DFT results

| Compound | Symmetry | Method | Remark | Result |
|---|---|---|---|---|
| As1 Ba1 Ga1 Rh2 | I4mm | HSE06 hybrid DFT | - | elastic modulus C33 64.33 GPa; elastic modulus C44 45.12 GPa; Poisson's ratio (Hill) 0.230; vL (polycrystal) 4.069 km/s; speed of sound (shear waves, polycrystal) 2.409 km/s; θD from the mean sound velocity 287.3 K |
| CoPt3 | C2/m | mBEEF | doubtful: it includes the strain energy of another functional's geometry | enthalpy of formation -0.12 eV per atom |